Computed values

Crystal  Space group  Case  Functional  Remark  Result
Fe3Ge  Pm-3m  -1.6% (001) biaxial strain  r2SCAN  without LO-TO splitting  highest Γ-point phonon frequency 309 1/cm
Sn5SSe2Te2  R3m  at the lattice parameters of Pb5SSe2Te2  PET-OMat-S (machine-learned potential)  -  lowest zone-centre optic mode frequency (negative when imaginary) 12.92 1/cm
In2SnTeO8  Cmmm  P = 6 GPa  HSE06  -  V/N 11.9 Å³/atom
Cd4SnGeO8  C2/m  +1% (010) biaxial strain  PBEsol  -  theoretical minimum direct band gap 0.296 eV
SrTe3  P4/mbm  -  HSE06  doubtful: the cell's symmetry or starting geometry may have kept it from a lower structure  ΔE_f -0.87 eV atom⁻¹
Hf2SnS2Se4  P3m1  +1% strain applied along the [11-20] axis  HSE06+D3(BJ)  -  theoretical band-gap energy 0.96 eV
Li2H6PtO6  P-3  -1.5% (0001) biaxial strain  r2SCAN+D3(BJ)  -  lowest zone-centre optic mode frequency (negative when imaginary) 186.0 1/cm
TaIrRhAl  I-4m2  -  r2SCAN  -  V/N 14.8 Å³/atom
Fe2CoGe  P4/mmm  -  LDA (VWN)  -  theoretical band-gap energy 0.00 eV
SrCdIn  C2/m  -  r2SCAN+SOC  -  V/N 29.2 Å³/atom
ordered Rb2S0.5Se0.5  P4/mmm  +1% (001) biaxial strain  HSE06  -  lowest zone-centre optic mode frequency (negative when imaginary) 44.52 1/cm
cubic SrF2  Fm-3m  under +3% shear between [001] and [110]  r2SCAN  -  nearest-neighbor distance averaged over all atoms 2.489 angstrom; shortest Sr–neighbor distance in the first coordination shell 2.489 angstrom; maximum distance from Sr to its first-shell neighbors 2.532 angstrom